Simulation summary

Formula & Symmetry & Method & Result \\
\hline
hexagonal ZrIr3B4 & P6_3/m & r2SCAN & magnitude of C_Q(Ir) 204 MHz; highest-frequency Ir NQR line 106 MHz \\
trigonal CsHgIrF6 & P312 & r2SCAN & magnitude of C_Q(Hg) 172 MHz; highest-frequency Hg NQR line 85.8 MHz; electric field gradient V_zz at Ir -4.56 ×10²¹ V/m²; iridium electric field gradient (EFG) asymmetry parameter 0.00; magnitude of C_Q(Ir) 90.1 MHz; highest-frequency Ir NQR line 45.0 MHz \\
ScCo4Al8 & I4/mmm & r2SCAN & magnitude of C_Q(Co) 53.6 MHz; highest-frequency Co NQR line 10.8 MHz \\
triclinic K2BiAuCl6 & P1 & r2SCAN+rVV10 & magnitude of C_Q(Au) 479 MHz; highest-frequency Au NQR line 240 MHz \\